GGA-PBEsol run on FePt4Ni4 (I4/mmm), -2.4% uniaxial strain along [100], other dimensions held finished: magnetic moment per atom = 0.74 Bohr magnetons per atom
PBEsol+U run on Ba2UCuO6 (I4/mmm) finished: magnetic moment per atom = 0.10 Bohr magnetons per atom
r2SCAN+rVV10 run on LaCoAs (I41md), on the lattice of LaPtAs finished: magnetic moment per atom = 0.34 Bohr magnetons per atom
PBEsol+SOC run on NiAl2S4 (C2/m) finished: magnetic moment per atom = 0.00 Bohr magnetons per atom
r2SCAN meta-GGA run on CsOsF6 (R-3m), +1% uniaxial strain along [1-100] finished: magnetic moment per atom = 0.38 Bohr magnetons per atom
r2SCAN meta-GGA run on MnPd8 (I4/mmm) finished: magnetic moment per atom = 0.77 Bohr magnetons per atom
rVV10 run on ZrMn6Ge6 (P6/mmm), spins 120° order finished: magnetic moment per atom = 0.00 Bohr magnetons per atom
HSE06 hybrid DFT run on CrCu2 (I4/mmm), on the lattice of CrAu2 finished: magnetic moment per atom = 0.00 Bohr magnetons per atom